Calculated properties

With r2SCAN meta-GGA, we obtain for O vacancy decorated with 2 H atoms near the amorphous HfO2/amorphous InGa3Zn2O8 interface (6.3 Å from interface 1 on the amorphous InGa3Zn2O8 side) (remark: one site in one model; the passivant doesn't stay bonded at the defect; a nearby site is lower; a lower state of another sort isn't counted; not checked against measurements) an Eb relative to 2 free H atoms (positive if bound), EF at the CBM of a-InGa3Zn2O8 of 5.48 eV.
Calculations on the loss of H⁺ from the monoanion C3H5O3⁻ to form the dianion C3H4O3²⁻ in water (ligand, in any protonation state: L-lactate) with PBE0-D3(BJ)/SMD//B3LYP-D4 with 12 explicit outer waters (remark: the method's mean absolute error on like measurements is 1.6 log units) yield an ionisation constant pKa at 25 °C of 14.9.
Calculations on NH2 adsorbed on the (0001) face of ruthenium with an existing adlayer of 1.9 EtCp/nm² (simulation cell of 1.59 nm² in the surface plane) with rev-vdW-DF2 (remark: this method missed its lab check on clean surfaces; the clean surface's cell may differ in width) yield an adsorption energy penalty vs. the clean surface (positive = weaker binding) of 0.23 eV.
With r2SCAN meta-GGA, we obtain for a Zn atom (bonded to 4 O; 3.65 Å from the defect) at interstitial H (charge +1; as a hydroxyl; nearest metals Zn at 2.5 Å, In at 2.7 Å, In at 2.8 Å, In at 3.2 Å and In at 3.2 Å) in amorphous mixed oxide of indium, gallium and zinc in the atomic proportions 2:1:1 (remark: such values missed their lab check; a learned potential made the glass; the sign means little, as η is near 1) a zinc-67 quadrupolar coupling C_Q of -25.8 MHz and an EFG tensor asymmetry of 0.91.
With DD-PBE0 on r²SCAN geometries, we obtain for interstitial Mo in amorphous Zn2SiO4 (EF = E_CBM − Eg/2) (remark: not checked against measurements; a learned potential made the glass; a higher charge may be more stable) a minimum-energy charge state q of 3 e.
With HSE06 on r²SCAN geometries, we obtain for an O atom (bonded to 2 Ga and 1 Zn at 1.87 to 1.99 Å) in amorphous mixed oxide of indium, gallium and zinc in the atomic proportions 2:3:1 (pristine, quenched model 2) (remark: such values missed their lab check; a learned potential made the glass) a nuclear quadrupole coupling constant C_Q of ¹⁷O of -2.71 MHz.
Calculations on wurtzite AlN doped with 16.7% In on the cation sites, with the dopants aligned in continuous columns along the c axis (fully relaxed Al40In8N48 supercell, single-domain) with DFT-LDA (remark: the same calculation in r2SCAN+rVV10 missed its lab check) yield a piezoelectric tensor component d33 of 5.9 pm/V, a piezoelectric tensor component d31 of -2.6 pm/V, a piezoelectric tensor component d15 of -3.9 pm/V and a film piezoelectric modulus d33,f under substrate clamping, along c of 4.28 pm/V.
With r²SCAN+rVV10, we obtain for polar orthorhombic (Pca21) ZrO2 with Y on 12.5% of the cation sites and W on 6.25% of the cation sites (stress-free, one quasi-random Zr26Y4W2O64 cell, single domain, axis 1 the long one and 3 along the polarization as counted from fluorite) (remark: not checked against measurements) an elastic stiffness constant C44 of 81 GPa, an elastic stiffness constant C55 of 74 GPa and an elastic stiffness constant C66 of 106 GPa.
Calculations on the reaction Ge2H6 → Ge2H5* + H* (with the H going to the surface's N or O, opening one of the surface's Si-N bonds) on a-Si2N2O (NH2: 1.7 nm⁻², OH: 3.4 nm⁻², NH: 3.4 nm⁻²) (supercell area 1.18 nm², p_gas = 10 Pa) with transition-state theory on rev-vdW-DF2//r²SCAN+rVV10 (remark: this method missed its lab check on sticking probabilities; an unconfirmed saddle; its edge-sharing tetrahedra may be unusually reactive; one patch of a glass that a learned potential made; the saddle may be that of another motion; the slab has a lower form; with estimated vibrations) yield an Arrhenius activation energy of the surface reaction starting from the adsorbed state at 250 °C of 1.46 eV, a common logarithm of the forward reaction rate coefficient (per second, from the adsorbed state) at 250 °C of -2.9, a log10 of the backward rate constant (s⁻¹) at 250 °C of 2.6 and a log10 of the one-way (forward) rate per site in s⁻¹ at 250 °C, with no reverse reaction of -11.7.
With optB88-vdW//rev-vdW-DF2, we obtain for Co(cyclo[CCHCHCHCH])(CO)2 adsorbed on Co/Si-terminated CoSi2(110) (remark: the same calculation in rev-vdW-DF2 missed its lab check) an E_form using solid Co and CH4, H2O and H2 gases as references of 7.54 eV.
Calculations on the reaction MoH2Cp2* → MoH2(Cp)* + (Cp)* on Mo(110) precovered with 1.1 (Cp) per nm² (simulation cell of 1.75 nm² in the surface plane) with r²SCAN+rVV10//rev-vdW-DF2 (remark: the same calculation in rev-vdW-DF2 missed its lab check on clean surfaces' barriers; the barrier may be far too high, as the path may not begin at the reactant's lowest pose) yield a transition-state energy referenced to the vapor-phase reactant of -4.25 eV.
With r²SCAN on r²SCAN+rVV10 geometries, we obtain for a C atom (bonded to H, N and 2 C; one of 4 alike) of gaseous bis(N,N'-diisopropylacetamidinato)magnesium (Mg(iPr-amd)2) (isolated molecular species) an initial-state Bader charge of C (no core hole) of 0.45 e and a C Bader charge (core-hole state, incl. hole charge) of -0.70 e.
With CCSD(T)//ωB97X-D3(BJ), we obtain for the gas-phase ion-pair formation e⁻ + GeH(vinyl) → GeH⁺ + C2H3⁻ + e⁻ (remark: not checked against measurements) a thermochemical threshold at 0 K of 10.26 eV.
Calculations on interstitial C in alpha-quartz SiO2 (P3221) (charge -1, spin 1/2, about C1 symmetry, nucleus: O with 2 Si at 1.61 to 1.63 Å, 2.87 Å from the atom with the most spin, the higher in isotropic coupling's size of 2 such) with HSE06 hybrid DFT yield an isotropic hyperfine parameter a for ¹⁷O of -6.07 MHz, an anisotropic part b of the ¹⁷O hyperfine interaction (A∥ = a_iso + 2b) of -3.21 MHz, a ¹⁷O quadrupolar coupling constant CQ of -5.04 MHz, an asymmetry parameter of the electric-field-gradient (EFG) tensor of 0.27, a Voronoi spin population of the atom of 0.020 electrons and a s-projected spin magnetization within the atom's PAW sphere of 0.001 electrons.
Calculations on an O atom (bonded to 4 In; to 3 In without the defect; 3.57 Å from the defect) at an O vacancy holding two H (charge +2; as one H on metal and a hydroxyl; the missing O was bonded to 3 In and 1 Ga; nearest metals Ga at 1.8 Å, In at 2.3 Å, In at 2.3 Å, In at 2.3 Å and In at 3.5 Å) in amorphous mixed oxide of indium, gallium and zinc in the atomic proportions 5:1:3 with r2SCAN meta-GGA (remark: such values missed their lab check; a learned potential made the glass) yield a nuclear quadrupole coupling constant C_Q of ¹⁷O of 4.00 MHz and an EFG tensor asymmetry of 0.41.
Calculations on an O atom (neighbours Ga at 1.82 Å (which has 4 O), In at 2.09 Å (6 O), In at 2.18 Å (5 O); 2.33 Å from the defect) at interstitial H (charge -1; as H on metal; nearest metals Zn at 1.6 Å, In at 1.9 Å, Ga at 2.8 Å, In at 2.9 Å and In at 2.9 Å) in amorphous mixed oxide of indium, gallium and zinc in the atomic proportions 1:2:1 with HSE06 ΔSCF on r²SCAN geometries (remark: not checked against measurements; a learned potential made the glass; usually not the lowest form at this charge; without the cell's charged background, about 0.2 eV higher per unit of positive charge) yield an O 1s core-level shift (CLS) from the mean O binding energy in the pristine film of -0.58 eV.